DFT results

According to DFT (r2SCAN), a neutral copper-on-indium antisite (Cu_{In}) in copper indium disulfide (CuInS2) (R3m, No. 160) (28-atom supercell, referenced to the pure elements) has a formation energy E_f of 0.23 eV.

According to hybrid DFT (HSE06), a neutral molybdenum monovacancy (V_{Mo}) (next to 1 Mo, 4 Ta and 3 W) in Ta3W2Mo4 (P-3m1, No. 164) (36-atom supercell, referenced to the pure elements) (remark: doubtful: it includes the strain energy of another functional's geometry) has a formation energy E_f of 4.46 eV.

According to DFT (r2SCAN), a neutral vanadium-on-titanium antisite (4-fold site) in Ti2VC2 (C2/m, No. 12) (30-atom supercell, referenced to the pure elements) has a formation energy E_f of 0.47 eV.

At the PBEsol+D3 level, a neutral Zn-on-Cd antisite in Cd2SnZn2Te5 (Cm) (30-atom cell, from the pure elements) (remark: doubtful: it includes the strain energy of another functional's geometry) shows a formation energy E_f of 0.28 eV.

According to DFT-PBEsol, a neutral silver monovacancy (V_{Ag}) (next to 6 Ag and 8 Sc) in Sc3CoAg2 (Cmmm, No. 65) (36-atom supercell, referenced to the pure elements) has a formation energy E_f of 1.43 eV.

According to SOGGA, a neutral Ge vacancy in BaGeP2 (I-42d) (32-atom cell, from the pure elements) (remark: doubtful: it includes the strain energy of another functional's geometry) has a formation energy E_f of 2.70 eV.

At the SCAN level, a neutral C interstitial in TiSi2C3 (Cm) (48-atom cell, from the pure elements) (remark: doubtful: it includes the strain energy of another functional's geometry) shows a formation energy E_f of 2.00 eV.

According to r2SCAN+D3(BJ), a neutral Cd-on-Sn antisite (site 3 of 3) in Cd2Sn3ZnO6 (Cm) (24-atom cell, from the pure elements) has a formation energy E_f of 2.08 eV.